We ran RPBE on a single Co adatom on Cu(100) under 3% of biaxial compression (remark: the same calculation in r2SCAN+rVV10 missed its lab check on metal adatoms) and found that its adsorption energy relative to the free atom (negative = bound) is -2.624 eV.